With SevenNet-0 (machine-learned potential), we obtain for Sb3GaSe2S2Te2 in #8 (remark: doubtful: it includes the strain energy of another functional's geometry) an enthalpy of mixing ΔH_mix from the Cm end members Sb3GaSe4Te2 and Sb3GaS4Te2 of 12.79 meV/atom.